Computed values

With CHGNet 0.3.0 (machine-learned potential), we obtain for SnSi3O8 (Pmmm) (+2% biaxial strain in the (001) plane) a strain-induced change in total energy of 15.71 meV/atom and an average in-plane normal stress (+ tensile, − compressive) of 13.41 GPa.
Calculations on LaYN2 (#123) with DFT (r2SCAN) (remark: doubtful) yield an electronic DOS in a window of about ±0.2 eV centered on the Fermi energy of 0.029 states/eV per atom.